According to DFT-HSE06, neutral Si_Te in Na₂SiTeO₆ (space group R3, #146) (40 atoms per supercell) has a calculated max. energy gap near E_F of 2.933 eV, a calculated HOMO-LUMO gap of 2.933 eV, a net spin magnetisation per cell of 2 Bohr magnetons and a largest on-site spin moment of 0.489 Bohr magnetons.
According to HSE12s, Fe_Al in aluminium antimonide (AlSb) (1 of 27 replaced) has a calculated max. energy gap near E_F of 1.165 eV, a calculated HOMO-LUMO gap of 1.165 eV, a net spin magnetisation per cell of 5 Bohr magnetons and a largest on-site spin moment of 3.899 Bohr magnetons. Experiment gives undoped AlSb (zincblende, F-43m) a band gap of 1.6 eV (0 K).